Calculated properties

spinel ZnSc2S4 by AMSET without the carriers' screening of phonons (r2SCAN's bands fitted to HSE06's, with spin-orbit coupling) -> relative contribution of polar optical phonons to hole scattering in the pure crystal at 600 K 97 %, p-type power factor anisotropy at 600 K (AMSET, best-axis peak over worst-axis value at the same doping) 1.0, maximum p-type power factor along the best axis at 600 K from AMSET 10.9 μW/(cm K²), AMSET electrical conductivity at 600 K for a hole concentration of 10¹⁹ cm⁻³ 14 S/cm, hole drift mobility μ computed using AMSET at a carrier density of 10¹⁹ cm⁻³ and 600 K 9 cm²/(V s)
Sr4Cu2O7 (space group #14) by AMSET without the carriers' screening of phonons (r2SCAN's bands fitted to HSE06's, with spin-orbit coupling) -> relative contribution of polar optical phonons to hole scattering in the pure crystal at 600 K 98 %, p-type power factor anisotropy at 600 K (AMSET, best-axis peak over worst-axis value at the same doping) 3.8, maximum p-type power factor along the best axis at 600 K from AMSET 2.8 μW/(cm K²), AMSET electrical conductivity at 600 K for a hole concentration of 10¹⁹ cm⁻³ 1 S/cm, hole drift mobility μ computed using AMSET at a carrier density of 10¹⁹ cm⁻³ and 600 K 1 cm²/(V s)
CdZnSeS (space group R3m) by AMSET without the carriers' screening of phonons (r2SCAN's bands fitted to HSE06's, with spin-orbit coupling) -> relative contribution of polar optical phonons to hole scattering in the pure crystal at 600 K 94 %, p-type power factor anisotropy at 600 K (AMSET, best-axis peak over worst-axis value at the same doping) 12.7, maximum p-type power factor along the best axis at 600 K from AMSET 7.6 μW/(cm K²), AMSET electrical conductivity at 600 K for a hole concentration of 10¹⁹ cm⁻³ 18 S/cm, hole drift mobility μ computed using AMSET at a carrier density of 10¹⁹ cm⁻³ and 600 K 11 cm²/(V s)
chalcopyrite zinc silicon diarsenide by AMSET without the carriers' screening of phonons (r2SCAN's bands fitted to HSE06's, with spin-orbit coupling) -> relative contribution of polar optical phonons to hole scattering in the pure crystal at 600 K 88 %, p-type power factor anisotropy at 600 K (AMSET, best-axis peak over worst-axis value at the same doping) 1.1, maximum p-type power factor along the best axis at 600 K from AMSET 42.1 μW/(cm K²), AMSET electrical conductivity at 600 K for a hole concentration of 10¹⁹ cm⁻³ 123 S/cm, hole drift mobility μ computed using AMSET at a carrier density of 10¹⁹ cm⁻³ and 600 K 76 cm²/(V s)
Bi2Te2Se (space group R-3m), temperature: 600, bands: hse06, carriers: holes, doping: 19 by AMSET without the carriers' screening of phonons (r2SCAN's bands fitted to HSE06's, with spin-orbit coupling) -> relative contribution of polar optical phonons to hole scattering in the pure crystal at 600 K 72 %, polar optical phonon scattering rate of holes in the pure crystal at 600 K 90.2 per ps, AMSET electrical conductivity at 600 K for a hole concentration of 10¹⁹ cm⁻³ 133 S/cm, Seebeck coefficient calculated with AMSET at 600 K and a hole concentration of 10¹⁹ cm⁻³ 326 μV/K
Al2BiP (space group I-42d) by AMSET without the carriers' screening of phonons (r2SCAN's bands fitted to HSE06's, with spin-orbit coupling) -> relative contribution of polar optical phonons to hole scattering in the pure crystal at 600 K 88 %, p-type power factor anisotropy at 600 K (AMSET, best-axis peak over worst-axis value at the same doping) 1.2, maximum p-type power factor along the best axis at 600 K from AMSET 28.6 μW/(cm K²), AMSET electrical conductivity at 600 K for a hole concentration of 10¹⁹ cm⁻³ 59 S/cm, hole drift mobility μ computed using AMSET at a carrier density of 10¹⁹ cm⁻³ and 600 K 37 cm²/(V s)
Sn2SiSe6 (space group #15) by AMSET without the carriers' screening of phonons (r2SCAN's bands fitted to HSE06's, with spin-orbit coupling) -> relative contribution of polar optical phonons to hole scattering in the pure crystal at 600 K 91 %, p-type power factor anisotropy at 600 K (AMSET, best-axis peak over worst-axis value at the same doping) 2.8, maximum p-type power factor along the best axis at 600 K from AMSET 2.6 μW/(cm K²), AMSET electrical conductivity at 600 K for a hole concentration of 10¹⁹ cm⁻³ 2 S/cm, hole drift mobility μ computed using AMSET at a carrier density of 10¹⁹ cm⁻³ and 600 K 1 cm²/(V s)
Lu2TeS2 (space group #71) by AMSET without the carriers' screening of phonons (r2SCAN's bands fitted to HSE06's, with spin-orbit coupling) -> relative contribution of polar optical phonons to hole scattering in the pure crystal at 600 K 98 %, p-type power factor anisotropy at 600 K (AMSET, best-axis peak over worst-axis value at the same doping) 23.2, maximum p-type power factor along the best axis at 600 K from AMSET 11.0 μW/(cm K²), AMSET electrical conductivity at 600 K for a hole concentration of 10¹⁹ cm⁻³ 26 S/cm, hole drift mobility μ computed using AMSET at a carrier density of 10¹⁹ cm⁻³ and 600 K 16 cm²/(V s)
diarsenic pentasulfide (space group #43) by AMSET without the carriers' screening of phonons (r2SCAN's bands fitted to HSE06's, with spin-orbit coupling) -> relative contribution of polar optical phonons to hole scattering in the pure crystal at 600 K 83 %, p-type power factor anisotropy at 600 K (AMSET, best-axis peak over worst-axis value at the same doping) 2.5, maximum p-type power factor along the best axis at 600 K from AMSET 6.1 μW/(cm K²), AMSET electrical conductivity at 600 K for a hole concentration of 10¹⁹ cm⁻³ 3 S/cm, hole drift mobility μ computed using AMSET at a carrier density of 10¹⁹ cm⁻³ and 600 K 2 cm²/(V s)
YVNi2Sn2 (space group #160) by AMSET without the carriers' screening of phonons (r2SCAN's bands fitted to HSE06's, with spin-orbit coupling) -> relative contribution of polar optical phonons to hole scattering in the pure crystal at 600 K 81 %, p-type power factor anisotropy at 600 K (AMSET, best-axis peak over worst-axis value at the same doping) 2.6, maximum p-type power factor along the best axis at 600 K from AMSET 85.2 μW/(cm K²), AMSET electrical conductivity at 600 K for a hole concentration of 10¹⁹ cm⁻³ 33 S/cm, hole drift mobility μ computed using AMSET at a carrier density of 10¹⁹ cm⁻³ and 600 K 20 cm²/(V s)
wolframite indium orthotantalate (space group #13) by AMSET without the carriers' screening of phonons (r2SCAN's bands fitted to HSE06's, with spin-orbit coupling) -> relative contribution of polar optical phonons to hole scattering in the pure crystal at 600 K 97 %, p-type power factor anisotropy at 600 K (AMSET, best-axis peak over worst-axis value at the same doping) 2.1, maximum p-type power factor along the best axis at 600 K from AMSET 5.9 μW/(cm K²), AMSET electrical conductivity at 600 K for a hole concentration of 10¹⁹ cm⁻³ 1 S/cm, hole drift mobility μ computed using AMSET at a carrier density of 10¹⁹ cm⁻³ and 600 K 1 cm²/(V s)
half-Heusler HfPdSn (space group F-43m) by AMSET without the carriers' screening of phonons (r2SCAN's bands fitted to HSE06's, with spin-orbit coupling) -> relative contribution of polar optical phonons to hole scattering in the pure crystal at 600 K 84 %, p-type power factor anisotropy at 600 K (AMSET, best-axis peak over worst-axis value at the same doping) 1.0, maximum p-type power factor along the best axis at 600 K from AMSET 75.8 μW/(cm K²), AMSET electrical conductivity at 600 K for a hole concentration of 10¹⁹ cm⁻³ 79 S/cm, hole drift mobility μ computed using AMSET at a carrier density of 10¹⁹ cm⁻³ and 600 K 49 cm²/(V s)
Al2GeS (space group #122) by AMSET without the carriers' screening of phonons (r2SCAN's bands fitted to HSE06's, with spin-orbit coupling) -> relative contribution of polar optical phonons to hole scattering in the pure crystal at 600 K 91 %, p-type power factor anisotropy at 600 K (AMSET, best-axis peak over worst-axis value at the same doping) 1.4, maximum p-type power factor along the best axis at 600 K from AMSET 43.2 μW/(cm K²), AMSET electrical conductivity at 600 K for a hole concentration of 10¹⁹ cm⁻³ 21 S/cm, hole drift mobility μ computed using AMSET at a carrier density of 10¹⁹ cm⁻³ and 600 K 13 cm²/(V s)
GaAlAsP (space group #160) by AMSET without the carriers' screening of phonons (r2SCAN's bands fitted to HSE06's, with spin-orbit coupling) -> relative contribution of polar optical phonons to hole scattering in the pure crystal at 600 K 88 %, p-type power factor anisotropy at 600 K (AMSET, best-axis peak over worst-axis value at the same doping) 1.2, maximum p-type power factor along the best axis at 600 K from AMSET 32.1 μW/(cm K²), AMSET electrical conductivity at 600 K for a hole concentration of 10¹⁹ cm⁻³ 68 S/cm, hole drift mobility μ computed using AMSET at a carrier density of 10¹⁹ cm⁻³ and 600 K 43 cm²/(V s)
Pb4SnTeS4 (space group R3m) by AMSET without the carriers' screening of phonons (r2SCAN's bands fitted to HSE06's, with spin-orbit coupling) -> relative contribution of polar optical phonons to hole scattering in the pure crystal at 600 K 98 %, p-type power factor anisotropy at 600 K (AMSET, best-axis peak over worst-axis value at the same doping) 1.4, maximum p-type power factor along the best axis at 600 K from AMSET 11.5 μW/(cm K²), AMSET electrical conductivity at 600 K for a hole concentration of 10¹⁹ cm⁻³ 293 S/cm, hole drift mobility μ computed using AMSET at a carrier density of 10¹⁹ cm⁻³ and 600 K 173 cm²/(V s)
La2OSe2 (space group #14) by AMSET without the carriers' screening of phonons (r2SCAN's bands fitted to HSE06's, with spin-orbit coupling) -> relative contribution of polar optical phonons to hole scattering in the pure crystal at 600 K 96 %, p-type power factor anisotropy at 600 K (AMSET, best-axis peak over worst-axis value at the same doping) 11.8, maximum p-type power factor along the best axis at 600 K from AMSET 4.9 μW/(cm K²), AMSET electrical conductivity at 600 K for a hole concentration of 10¹⁹ cm⁻³ 4 S/cm, hole drift mobility μ computed using AMSET at a carrier density of 10¹⁹ cm⁻³ and 600 K 2 cm²/(V s)